First-principles data

When Al4GaCe2Si (#38) is calculated with r2SCAN meta-GGA, the DOS within ~0.2 eV of E_F is 1.237 states/eV per atom, the VRH shear modulus G is 51.37 GPa, the Young's modulus (Voigt–Reuss–Hill average) is 126.2 GPa, the Poisson's ratio (Hill) is 0.228, the polycrystalline longitudinal elastic wave velocity v_l is 5.354 km s⁻¹ and the S-wave velocity of the polycrystalline material is 3.179 km s⁻¹. When FeTeCl7 (#1) (at 4 GPa) is calculated with rev-vdW-DF2 (remark: doubtful), the directionally averaged hole effective mass (harmonic mean) is 2.594 m_e. We ran r2SCAN meta-GGA on IrCr5 (#123) ((100)-plane biaxial strain: -3%, cell clamped out of plane) (remark: doubtful) and found that its DOS within ~0.2 eV of E_F is 0.699 states/eV per atom, its spin polarisation near the Fermi level is 76.57 %, its largest local spin magnetic moment μ_spin is 2.486 Bohr magnetons, its strain energy is 25.08 meV per atom and its average of the two in-plane principal stresses (tension taken as positive) is -11.26 GPa. We ran r2SCAN meta-GGA on AgBi2F8 (C2/m) (at 20 GPa) (remark: doubtful: the average over energy may be far from the value at the Fermi level itself, and can even change the other way) and found that its DOS within ~0.4 eV of E_F is 0.271 states/eV per atom. We ran BLYP on CoNiMo2 (#123) (at the lattice parameters of Mo2RhCo) and found that its DOS within ~0.2 eV of E_F is 1.024 states/eV per atom and its largest local spin magnetic moment μ_spin is 0.000 Bohr magnetons. When Fe5Co (#38) (+0.8% [100] uniaxial strain) is calculated with MEAM (force field), the strain energy is 0.562 meV per atom and the tension-positive uniaxial stress is 1.878 GPa. We ran PET-OMat-S (machine-learned potential) on Ni2PtFe5 (#139) and found that its average volume per atom is 12.1 A^3/atom. When CsLi2ICl2 (#121) is calculated with DFT (PBEsol), the effective mass of electrons is 0.39 m_e. We ran DFT (PBEsol) on GaNdO3 (#62) ((001)-plane biaxial strain: +3%, cell clamped out of plane) and found that its average nearest-neighbor distance is 2.077 Å, its shortest Nd–neighbor distance in the first coordination shell is 2.356 Å and its longest Nd bond length in the first coordination shell is 2.755 Å. When CuFe3 (#123) (at the lattice parameters of Fe3Ir) is calculated with DFT (PBEsol), the computed band gap E_g is 0.00 eV. We ran HSEsol on GaZnAgSe3 (#8) and found that its computed band gap E_g is 0.95 eV. We ran SevenNet-0 (machine-learned potential) on Al7P2As3Bi2 (#160) ((0001) biaxial strain, ε = +1.6%) and found that its strain energy is 3.592 meV per atom and its average of the two in-plane principal stresses (tension taken as positive) is 1.453 GPa.